Task: estimate the GGA-PBEsol result for HfNb3In2 (P1) (-2% biaxial strain in the (001) plane).
Answer: computed E_gap 0.0 eV

Q: What does MS-PBEl give for Nb2MoO8 (Cmm2) (at 2.5 GPa)?
A: The computed E_gap is 1.5 eV.

Q: What does HSE06+D3 give for oxygen (P42/mnm) (external pressure of 1.5 GPa)?
A: The computed E_gap is 3.5 eV.

Q: What does sX-LDA give for ordered YAs0.5P0.5 (P4/mmm)?
A: The computed E_gap is 0.0 eV.

Task: estimate the GGA-PBEsol result for InRbAs (C2/m).
Answer: computed E_gap 0.4 eV

Task: estimate the HSE result for ZrCoGe (Pnma) (+1% uniaxial strain along [010]).
Answer: computed E_gap 0.0 eV

Task: estimate the GGA-PBEsol result for ZnBaAsF (P4/nmm).
Answer: computed E_gap 0.2 eV

Q: What does r²SCAN give for moissanite-6H (silicon carbide) (sheared by +1.8% between the [11-20] and [1-100] axes)?
A: The computed E_gap is 2.2 eV.
Experimentally, unstrained SiC (6H, P63mc) has a band gap of 3.03 eV (300 K).

Task: estimate the WC result for Ti3Co2RuSi3 (Amm2).
Answer: computed E_gap 0.0 eV

Task: estimate the DD-r²SCANH result for LuCaNaF6 (P3).
Answer: computed E_gap 12.6 eV

Task: estimate the r²SCAN+rVV10 result for Ge3Si4C3 (Cm) (at 16 GPa).
Answer: computed E_gap 0.0 eV

Q: What does HSE give for CuCaCl4 (I4/mcm)?
A: The computed E_gap is 2.2 eV.